Simulation summary

| Crystal | Space group | Method | Remark | Result |
|---|---|---|---|---|
| Ba₂PdCu₃Ga₄ | P4̄m2 | PET-OMat-S (machine-learned potential) | doubtful: it relaxed to a cell whose proportions differ from the given one's by over 8%; without LO-TO splitting | highest-frequency Γ mode without LO–TO splitting 186 cm-1 |
| HfPtVS₆ | P312 | PBEsol+DMFT | - | highest long-lived on-site d-electron moment in the paramagnetic (PM) phase 1.079 Bohr magnetons; maximum equal-time d-shell moment 1.932 Bohr magnetons; mass enhancement m*/m 2.001 |